| Crystal | System | Method | Remark | Result |
|---|---|---|---|---|
| gaseous Co(CO)(NO)(PF3) | name: carbonyl(nitrosyl)(trifluorophosphine)cobalt | ωB97X-D3(BJ) | - | q_Hirshfeld(Co) 0.05 e; sum of Hirshfeld atomic charges over the CO ligand 0.01 e; Hirshfeld charge on the nitrosyl ligand -0.15 e; Hirshfeld charge of the trifluorophosphine ligand 0.08 e |
| gas-phase reaction AlH2(NH2) → AlH2 + NH2 | - | ωB97M-V//PBE0-D3(BJ) | not checked against measurements | reaction enthalpy for bond cleavage at 298 K 465.7 kJ/mol; ΔG (298 K, 1 bar) 419 kJ/mol; ΔG (500 K, 1 bar) 387 kJ/mol; ΔG (700 K, 1 bar) 356 kJ/mol |
| W single atom + 2 V_S (adjacent, both top layer) in free-standing 1H-WS₂ monolayer | adsorbed state for incidence from below | r2SCAN+rVV10 | this method missed its lab check | height relative to the layer mid-plane (negative below) -1.60 Å |
| BH₂F → BHF + H (gas phase) | - | CCSD(T)//ωB97X-D3(BJ) | not checked against measurements | bond dissociation energy at 0 K 4.46 eV |
| amorphous In-Ga oxide (In:Ga = 1:1) | O atom (bonded to 1 In and 2 Ga; to 2 In without the defect; 2.24 Å from the defect) at interstitial H (charge -1; as H on metal; nearest metals In at 1.7 Å, In at 2.0 Å, Ga at 3.2 Å, Ga at 3.5 Å and In at 3.5 Å) | r2SCAN | such values missed their lab check; a learned potential made the glass; usually not the lowest form at this charge; includes a lasting rearrangement of the glass | electric quadrupole coupling constant C_Q of the O-17 nucleus 5.17 MHz; quadrupole asymmetry parameter η 0.31 |
| the gas-phase dissociative ionization e⁻ + Si(nPr)(OMe)2 → Si(nPr)(OMe)⁺ + OCH3 + 2 e⁻ | - | B2GP-PLYP-D3(BJ)//ωB97X-D3(BJ) | not checked against measurements | 0 K thermochemical threshold energy 10.95 eV |
| first transition state in the aqueous cleavage of the In-O bond of In(OH)2(H2O)-OGa(OH)2(H2O) (a cluster model of an oxide of In, Ga, Zn or Sn, such as IGZO or ITO) by HF2⁻ | 3 further explicit waters, etchant at 1 mol/L, a path on which the metal first binds the new group; at this point: In-F forms and In-O breaks | ωB97M-V/SMD//B3LYP-D4 | - | WBI of the In–O bond to the leaving group 0.31; IAO partial charge of the central In 1.57 e; leaving O atom charge (IAO) -0.88 e; Wiberg bond index of the forming In–F bond 0.15 |
| dissociation of GaH₂(NH₃)⁺ into GaH₂⁺ and NH₃ in the gas phase | - | ωB97M-V//ωB97X-D3(BJ) | not checked against measurements | energy change on dissociation at 0 K 2.07 eV |